DFT results

Calculations on K4HgP2 [R-3m] with LDA yield an electron effective mass m* of 0.30 m_0.
Calculations on Sr3In2Cu2O5Se2 [I4/mmm] with PBEsol (remark: doubtful: the gap is so narrow that the bands may be inverted) yield an electron effective mass m* of 0.09 m_0.
Calculations on SnSe (tin(II) selenide) [P21/m] (under uniaxial strain of -1% in the [100] direction) with HSE06 yield an electron effective mass m* of 0.22 m_0.
Calculations on C22Cl14 [C2/m] with rVV10 yield an electron effective mass m* of 1.20 m_0.
With r²SCAN, we obtain for Pb2AgCuS2F2 [P-4m2] an electron effective mass m* of 0.77 m_0.
With r²SCAN, we obtain for CuZnP2O7 [C2/c] an electron effective mass m* of 1.79 m_0.
Calculations on orthorhombic Bi2Se3 [Pnma] (+0.75% uniaxial strain along [010]) with r²SCAN yield an electron effective mass m* of 0.32 m_0. In experiments on unstrained Bi2Se3 (trigonal, R-3m), the electron mass is 0.15 m_e (density-of-states).
Calculations on W2MoS4Te2 [Cm] (under uniaxial strain of -2% in the [010] direction) with rev-vdW-DF2 yield an electron effective mass m* of 0.60 m_0.
With r2SCAN+rVV10, we obtain for Be2Zn5S7 [R3m] (+2% equibiaxial strain in (0001)) an electron effective mass m* of 0.25 m_0.
Calculations on HgBe3S3Te [P3m1] with TASK yield an electron effective mass m* of 0.39 m_0.
Calculations on C9H5N [P-1] with HSE06+D3(BJ) (remark: doubtful) yield an electron effective mass m* of 1.86 m_0.
With r²SCAN, we obtain for CdZn4Se4Te [R3m] (remark: doubtful: the gap is so narrow that the bands may be inverted) an electron effective mass m* of 0.09 m_0.
With PBEsol, we obtain for CdZnSSe [R3m] (applied [1-100]–[0001] shear of +1.12%) an electron effective mass m* of 0.10 m_0.
Calculations on C6H16O14 [P-1] (-0.5% equibiaxial strain in (001)) with HSE06+D3(BJ) yield an electron effective mass m* of 0.67 m_0.
Calculations on LiLu2NbO6 [P21/c] (+1.6% equibiaxial strain in (010)) with r2SCAN+SOC yield an electron effective mass m* of 1.46 m_0.
Calculations on Al6Si5 [R-3c] with LDA yield an electron effective mass m* of 0.23 m_0.